First-principles data

Ag2 Au1 Te2 (space group C2/m), -1.2% equibiaxial strain in (010) / mBEEF / calculated band gap 0.00 eV
ordered Sc2Si1.5Ge0.5O7 (space group R-3m) / evGW@r²SCAN / calculated band gap 7.15 eV
Ca1 F6 Te1 (space group Immm), at the lattice parameters of SrTeF6 / HSE06 / calculated band gap 5.66 eV
C14H10N2 (space group P21/c), at 2 GPa / PBEsol+D3 / calculated band gap 2.17 eV